hybrid DFT (HSE06) predicts that GeTe2Y3 (No. 71) has a calculated energy band gap of 0.0 eV. DFT (LDA) gives the (11-20) surface of BaAgZn2 (R3m) (9.0 Å film) a calculated energy band gap of 0.0 eV. BEEF-vdW gives a (100) film of CoGaPtTi (thickness: approx. 10 Å) a calculated energy band gap of 0.0 eV. HSE06+D3 predicts that a sheet of S2Se2SnZr (No. 12) (1L nanosheet) has a calculated energy band gap of 0.7 eV. hybrid DFT (HSE06) predicts that a CdPbSe4Zn2(100) slab (No. 82) (15.3-Å-thick slab) has a calculated energy band gap of 2.2 eV. hybrid DFT (HSE06) predicts that Ti3AgTe6 (R-3) has a calculated energy band gap of 0.0 eV. HISS predicts that a BRh6Ti2(111) slab (No. 225) (4.5-Å-thick slab) has a calculated energy band gap of 0.0 eV. hybrid DFT (HSE06) predicts that Cr12SnSi3 (Fm-3) has a calculated energy band gap of 0.0 eV. optB88-vdW gives an Ag2AuPt(11-20) slab (No. 166) (7.0-Å-thick slab) a calculated energy band gap of 0.0 eV. HISS predicts that the (010) surface of Sr5N2S2 (C2/m) (7.3 Å film) has a calculated energy band gap of 1.6 eV. LAK predicts that Mo5TaTiW (No. 131) has a calculated energy band gap of 0.0 eV. hybrid DFT (HSE06) predicts that a 2H-AlCuO2(10-10) slab (No. 194) (4.9-Å-thick slab) has a calculated energy band gap of 2.8 eV.